{"formula": "BaAg2HfSe4", "sg": "I222", "xc": "PET-OMat-S+D3(BJ) (machine-learned potential)", "formation enthalpy [eV per atom]": -0.98}
{"formula": "Pd₃FeCu₂", "sg": "P4/mmm", "xc": "BLYP", "formation enthalpy [eV per atom]": -0.11}